| Formula | Symmetry | Functional | Total magnetic moment per atom [μB per atom] |
|---|---|---|---|
| ZnMnO₃ | Cmcm | r2SCAN | 0.60 |